Computed values

GaAl2PSb2(100) (#44), film 8.4 angstroms in thickness / vdW-DF2 / electron affinity 3.97 eV
CoSnF6(10-10) (#148), film 7.6 angstroms in thickness / DFT-HSE06 / electron affinity 5.88 eV
CsMnInCl6(11-20) (#149), film 6.5 angstroms in thickness / optB88-vdW / electron affinity 4.13 eV
VAlF5(001) (#71), film 3.8 angstroms in thickness / r2SCAN+D3(BJ)-ATM / electron affinity 6.38 eV
ordered Hf0.8Zr0.2SSe (#8), ultrathin sheet, 2 ML / mBEEF (remark: doubtful) / electron affinity 5.19 eV
Pb4SnS5(100) (#87), film 4.6 angstroms in thickness / DFT-HSE06 / electron affinity 3.84 eV
UPb2TeO8 (P21/c), (001) surface, 4.0 Å film / r2SCAN+rVV10 / electron affinity 4.13 eV
cubic Li2S(110), film 10.1 angstroms in thickness / HSE06@PBE / electron affinity 1.73 eV